Calculated properties

| crystal | case | method | remark | result |
|---|---|---|---|---|
| F on O's site in amorphous InGaZnO4 of low density (4.75 g/cm³) | mean over sites | DD-PBE0 | a learned potential made the glass; not checked against measurements; the sites that gave a value needn't be typical | reaction energy for filling the oxygen vacancy with ½F2 (charge state +2 → +1, Fermi level at the CBM, negative if favorable) -5.76 eV |
| F on O's site in amorphous In-Ga oxide (In:Ga = 1:5) | mean over sites | HSE06 hybrid DFT | a learned potential made the glass; not checked against measurements | reaction energy for filling the oxygen vacancy with ½F2 (charge state 0 → +1, Fermi level at the CBM, negative if favorable) -4.06 eV; reaction energy for filling the oxygen vacancy with ½F2 (charge state +2 → +1, Fermi level at the CBM, negative if favorable) -4.99 eV |
| Cl-doped amorphous In-Ga-O (one Cl_O, In:Ga = 1:2) | where the host O had one 1.82 Å bond to Ga and two bonds to In of 2.10 and 2.21 Å | HISS | a learned potential made the glass; not checked against measurements; one site in one model | reaction energy for filling the oxygen vacancy with ½Cl2 (charge state 0 → +1, Fermi level at the CBM, negative if favorable) -1.86 eV; reaction energy for filling the oxygen vacancy with ½Cl2 (charge state +2 → +1, Fermi level at the CBM, negative if favorable) -3.18 eV |
| Cl-doped amorphous In-Zn-O (one Cl_O, In:Zn = 2:1) | at an O site with original In–O bond lengths of 2.07, 2.15, 2.23 and 2.52 Å | HISS | a learned potential made the glass; not checked against measurements; one site in one model; includes a lasting rearrangement of the glass | reaction energy for filling the oxygen vacancy with ½Cl2 (charge state 0 → +1, Fermi level at the CBM, negative if favorable) -1.64 eV; reaction energy for filling the oxygen vacancy with ½Cl2 (charge state +2 → +1, Fermi level at the CBM, negative if favorable) -2.71 eV |
| substitutional N at the O site in a-InGaZnO with In:Ga:Zn = 3:2:1 | mean of 3 sites, coordination of the replaced O: 2 In + 2 Ga | HSE06 hybrid DFT | a learned potential made the glass; not checked against measurements, and a related check on crystals missed | reaction energy for filling the oxygen vacancy with ½N2 (charge state 0 → -1, Fermi level at the CBM, negative if favorable) 0.04 eV |
| substitutional N at the O site in a-InGaZnO with In:Ga:Zn = 3:1:1 | O site, originally CN = 4 with r(Zn–O) = 2.00, 2.06 Å and r(In–O) = 2.12, 2.21 Å | DD-PBE0 | a learned potential made the glass; not checked against measurements, and a related check on crystals missed; one site in one model | reaction energy for filling the oxygen vacancy with ½N2 (charge state 0 → -1, Fermi level at the CBM, negative if favorable) -0.01 eV; reaction energy for filling the oxygen vacancy with ½N2 (charge state +2 → -1, Fermi level at the CBM, negative if favorable) -0.25 eV |
| F-doped amorphous In-Ga-O (one F_O, In:Ga = 3:1) | at an O site with original In–O bond lengths of 2.13, 2.21, 2.31 and 2.64 Å | HSE06 hybrid DFT | a learned potential made the glass; not checked against measurements; one site in one model | reaction energy for filling the oxygen vacancy with ½F2 (charge state 0 → +1, Fermi level at the CBM, negative if favorable) -5.34 eV; reaction energy for filling the oxygen vacancy with ½F2 (charge state +2 → +1, Fermi level at the CBM, negative if favorable) -4.13 eV |
| substitutional Cl at the O site in a-InGaZnO with In:Ga:Zn = 2:1:2 | where the host O had one 1.98 Å bond to Zn and two bonds to In of 2.08 and 2.09 Å | HSE06 hybrid DFT | a learned potential made the glass; not checked against measurements; one site in one model | reaction energy for filling the oxygen vacancy with ½Cl2 (charge state 0 → +1, Fermi level at the CBM, negative if favorable) -1.93 eV; reaction energy for filling the oxygen vacancy with ½Cl2 (charge state +2 → +1, Fermi level at the CBM, negative if favorable) -1.73 eV |
| substitutional N at the O site in a-InGaZnO with In:Ga:Zn = 1:1:4 | on a fourfold-coordinated O site with Zn (1.91, 1.95, 1.96 Å) and In (2.18 Å) neighbors in the pristine host | HISS | a learned potential made the glass; not checked against measurements, and a related check on crystals missed; one site in one model | reaction energy for filling the oxygen vacancy with ½N2 (charge state 0 → -1, Fermi level at the CBM, negative if favorable) 0.22 eV; reaction energy for filling the oxygen vacancy with ½N2 (charge state +2 → -1, Fermi level at the CBM, negative if favorable) -0.67 eV |
| N-doped amorphous In-Zn-O (one N_O, In:Zn = 1:1) | O site originally coordinated by Zn (1.93 Å) and three In (2.11, 2.13 and 2.62 Å) | HSE06 hybrid DFT | a learned potential made the glass; not checked against measurements, and a related check on crystals missed; one site in one model | reaction energy for filling the oxygen vacancy with ½N2 (charge state 0 → -1, Fermi level at the CBM, negative if favorable) 0.88 eV; reaction energy for filling the oxygen vacancy with ½N2 (charge state +2 → -1, Fermi level at the CBM, negative if favorable) 0.91 eV |
| F on O's site in amorphous In-Ga-Zn oxide (In:Ga:Zn = 2:3:1) | mean over sites | HSE06 hybrid DFT | a learned potential made the glass; not checked against measurements | reaction energy for filling the oxygen vacancy with ½F2 (charge state 0 → +1, Fermi level at the CBM, negative if favorable) -4.12 eV; reaction energy for filling the oxygen vacancy with ½F2 (charge state +2 → +1, Fermi level at the CBM, negative if favorable) -4.48 eV |
| Cl-doped amorphous Ga-Zn-O (one Cl_O, Ga:Zn = 1:5) | at an O site with original Zn–O bond lengths of 1.82, 2.05, 2.12 and 2.18 Å | HSE06 (relaxed in HSE06) | a learned potential made the glass; not checked against measurements; one site in one model | reaction energy for filling the oxygen vacancy with ½Cl2 (charge state 0 → +1, Fermi level at the CBM, negative if favorable) -1.87 eV; reaction energy for filling the oxygen vacancy with ½Cl2 (charge state +2 → +1, Fermi level at the CBM, negative if favorable) -2.41 eV |